Calculated properties

an O vacancy with 2 N in place of 2 O beside it near the interface of amorphous SiO2 on amorphous InGaZnO4, 0.3 Å into the amorphous SiO2 from interface 1 by hybrid DFT (HSE06) (remark: one site in one model; a metastable level; the defect moves or rebonds away from this site; includes a wider rearrangement of the stack; this method missed its lab check) => (+1/0) charge transition level above the a-InGaZnO<sub>4</sub> VBM 1.03 eV